Crystal	Space group	Case	Functional	net spin magnetic moment per cell [Bohr magnetons]	Maximum atom-resolved spin moment [Bohr magnetons]	Maximum absolute local orbital moment [Bohr magnetons]
chalcopyrite CuGaS2	I-42d	Fe substituting for Cu, 1 in 8	PBEsol+SOC	2.998	2.594	0.108